According to HISS, one added water molecule (whole or as two hydroxyls) in amorphous In-Zn oxide (In:Zn = 1:3) (mean over sites beside voids) (remark: a learned potential made the glass; not checked against measurements, and a related check on crystals missed; the sites that gave a value needn't be typical) has a reaction energy for dissociation of the molecule into two hydroxyls of -0.56 eV.